DFT results

PBEsol run on Ru replacing Cu at the (101)[010] STGB in θ-CuAl₂, one impurity atom per 0.92 nm² (remark: not checked against measurements; a lower structure of the clean boundary exists) finished: solute segregation energy to the energetically preferred site from a substitutional site in bulk CuAl₂ (negative if bound) = -0.25 eV